Simulation summary

At the HSE06 on r2SCAN geometries level, an O atom (bonded to 2 Ga and 1 Zn; 3.33 Å from the defect) at an O vacancy holding one H (charge -1; as H on metal; the missing O was bonded to 3 Ga; nearest metals Ga at 1.9 Å, Ga at 2.0 Å, Ga at 2.5 Å, Ga at 2.9 Å and Zn at 3.0 Å) in amorphous gallium-zinc oxide (5:1 Ga:Zn) (remark: such values missed their lab check; a learned potential made the glass; metals trap two of the electrons; includes a lasting rearrangement of the glass) shows a nuclear quadrupole coupling constant C_Q of ¹⁷O of 5.84 MHz.
At the DFT-r2SCAN level, an O atom (bonded to 4 Zn at 1.87 to 2.06 Å) in amorphous Ga-Zn oxide (Ga:Zn = 1:2) (defect-free, quenched sample 4) (remark: such values missed their lab check; a learned potential made the glass) shows a nuclear quadrupole coupling constant C_Q of ¹⁷O of -2.73 MHz and an asymmetry parameter η of the electric field gradient tensor of 0.40.